* amorphous InGaZnO4 of low density (4.75 g/cm³), O atom (neighbours Ga at 1.84 Å (which has 4 O), Zn at 1.88 Å (3 O), Ga at 1.98 Å (3 O); 3.1 Å from the defect) at an O vacancy (charge 0; the missing O was bonded to 1 Ga and 2 Zn; nearest metals Ga at 1.5 Å, Zn at 1.7 Å, Zn at 2.8 Å, In at 3.1 Å and Ga at 3.6 Å): r2SCAN meta-GGA (remark: not checked against measurements; a learned potential made the glass; with the core hole its sign may differ) initial-state O 1s binding-energy shift (relative to its element's mean in the defect-free film) 0.67 eV, initial-state O 1s binding-energy shift (relative to the same atom without the defect) -0.58 eV
* OH-terminated amorphous SiO2 (4.1 OH nm⁻²), reaction [C4H12NSi]* + Ru(C6H6)(chd) → [C4H12NSi]Ru(C6H6)* + chd (Ru(C6H6)(chd) = (benzene)(1,3-cyclohexadiene)ruthenium) at a full inhibitor layer of bis(dimethylamino)dimethylsilane (bound by SiMe2(NMe2)2 + H* → SiC4H12N* + C2H7N; 2.1 per nm²), 10 Pa gas pressure, 1.45 nm² cell: transition-state theory on rev-vdW-DF2//r2SCAN+rVV10 (remark: not checked against measurements; from a constrained structure, not a true saddle; one patch of a glass that a learned potential made; the slab has a lower form; the true top may be higher; with estimated vibrations) log10 of the rate constant of the reaction from the adsorbed state in s⁻¹ (250 °C) -18.5